First-principles data

compound & space group & method & E$_{form}$ [eV atom⁻¹] & experiment \\
\hline
CrPd2Ag & P4/mmm & r²SCAN & -0.09 & - \\
Fe1 O6 Pa1 V2 & P1 & r2SCAN+U & -2.69 & - \\
Li3RaP2 & C2/m & r²SCAN & -0.89 & - \\
CsBaCuF6 & C2/m & r²SCAN & -2.84 & - \\
N2 O1 Re1 Sr1 & P1 & r²SCAN & -1.33 & - \\
NbRu & Pmma & r²SCAN & -0.29 & - \\
Ir1 Rh1 Sc1 Zn1 & Pmmm & r²SCAN & -0.76 & - \\
F5 Mn1 Sc1 & C2/c & r2SCAN+U & -3.67 & - \\
Cl12 Rh1 Sc7 & R$\bar{3}$ & r²SCAN & -2.09 & - \\
EuF3 & P-3m1 & r²SCAN & -3.95 & EuF3 (Pnma): formation enthalpy -1584 kJ/mol \\
ordered Ni$_3$Sn$_{0.5}$Si$_{0.5}$ & P4/mmm & r²SCAN & -0.27 & - \\
Y2Ir4GaSn3 & P-4m2 & r²SCAN & -0.61 & - \\
Fe2 Ir1 Zr6 & Immm & r²SCAN & -0.22 & - \\
Hg1 In1 & R$\bar{3}$m & r²SCAN & -0.02 & - \\
S2 Ti1 V1 & Pmma & r²SCAN & -1.40 & - \\
Br8 Cu2 Rb1 U1 & P$\bar{1}$ & r2SCAN+U & -1.14 & - \\
LaRhPdSi2 & I-4m2 & r²SCAN & -0.99 & - \\
Bi1 Cr1 O6 Sr2 & C2/m & r2SCAN+U & -2.33 & - \\
Cs3K2PuF9 & P-3m1 & r2SCAN+U & -3.27 & - \\
ordered Mg$_{0.2}$Hg$_{0.8}$Se & P3m1 & r2SCAN+rVV10 & -0.46 & - \\
VSbO$_4$ (vanadium antimonate) & P2$_1$/c & r²SCAN & -2.07 & - \\
Ag5 Ga2 In2 & C2/m & r²SCAN & 0.02 & - \\
In7 Mg4 Zn1 & P$\bar{3}$m1 & r²SCAN & -0.05 & - \\
Au1 Ge1 Mg2 & P4/mmm & r²SCAN & -0.31 & - \\
As1 Bi1 Ga2 O6 & C2/c & r²SCAN & -1.65 & - \\
Ag2 Cl8 Rb1 Ti1 & P$\bar{1}$ & r2SCAN+rVV10 & -1.42 & - \\
Cu2 F9 Hg1 Tl3 & C2 & r2SCAN+U & -1.86 & - \\
B5 H2 K1 O9 & P2$_1$/c & r²SCAN & -2.33 & - \\
Be (beryllium) & P6$_3$/mmc & r²SCAN & 0.00 & - \\
ordered CaCu$_2$Sn$_{1.5}$Ge$_{0.5}$ & P$\bar{4}$m2 & r²SCAN & -0.30 & - \\
Ag6RhBr12 & R-3 & r2SCAN+rVV10 & -0.38 & - \\
eta-phase Ti$_4$Fe$_2$O & - & r²SCAN & -0.96 & - \\